Computed values

## Ga4TeSeS2, 2D form, -1.5% uniaxial strain along a shortest lattice vector
GGA-PBEsol results
lateral strain ε_lat (in-plane): 0.365 %